DFT results

HSEsol predicts that TaHf (space group Pm$\bar{3}$m) ((001) in-plane biaxial strain of -2.25%, no out-of-plane cell relaxation) (remark: without LO-TO splitting) has an ω$_{max}$(Γ) of 150 cm-1.

rVV10 gives C$_{20}$H$_{12}$N$_4$S$_4$ (space group C2/c) (P = 2 GPa) (remark: without LO-TO splitting) an ω$_{max}$(Γ) of 3190 cm-1.

PET-MAD-S 1.6 (machine-learned potential) gives AlWS$_4$ (space group Cmmm) (remark: without LO-TO splitting) an ω$_{max}$(Γ) of 459 cm-1.

EAM (force field) predicts that CuNi$_2$Co$_7$ (space group P3m1) (remark: without LO-TO splitting) has an ω$_{max}$(Γ) of 315 cm-1.

DFT-r2SCAN gives HgBaSi (space group P6$_3$/mmc) (remark: without LO-TO splitting) an ω$_{max}$(Γ) of 234 cm-1.

SevenNet-0 (machine-learned potential) gives GaAuU (space group P6$_3$/mmc) (remark: without LO-TO splitting) an ω$_{max}$(Γ) of 144 cm-1.

SevenNet-l3i5+D3(BJ) (machine-learned potential) gives C3F3BrN2S3 (space group P21/m) (remark: doubtful: it relaxed to a cell whose proportions differ from the given one's by over 8%; without LO-TO splitting) an ω$_{max}$(Γ) of 1348 cm-1.

DFT-PBEsol predicts that SnAg$_2$Mg (space group P4/mmm) (remark: without LO-TO splitting) has an ω$_{max}$(Γ) of 229 cm-1.